First-principles data

optB88-vdW gives In3Se4 (C2/m) a net magnetic moment of 0.00 μB per atom.
HSE06+D3 predicts that SrTe2 (P63/mmc, #194) has a net magnetic moment of 0.00 μB per atom.
DFT-r2SCAN predicts that Sn3Zn4O10 (C2/m, #12) has a net magnetic moment of 0.00 μB per atom.
r²SCAN+D4 gives Pt3Te2 (C2/m) a net magnetic moment of 0.00 μB per atom.
rev-vdW-DF2 gives CH (R-3m, #166) a net magnetic moment of 0.00 μB per atom.
r²SCAN+U gives TaW5O20N (Cmm2, #35) a net magnetic moment of 0.00 μB per atom.
DFT-r2SCAN predicts that AlGa2P3 (I-4m2, #119) has a net magnetic moment of 0.00 μB per atom.
DFT-r2SCAN predicts that Al3Ti4Ta2NbO20 (Pnc2) has a net magnetic moment of 0.00 μB per atom.